Simulation summary

## amorphous InGaZnO4, O atom (bonded to 2 In and 2 Zn; 3.73 Å from the defect) at an O vacancy (charge +2; the missing O was bonded to 1 In, 1 Ga and 2 Zn; nearest metals Ga at 2.0 Å, Zn at 2.1 Å, Zn at 2.2 Å, In at 2.4 Å and Ga at 3.5 Å)
HSE06 on r2SCAN geometries results
remark: such values missed their lab check; a learned potential made the glass
C_Q(¹⁷O): -2.30 MHz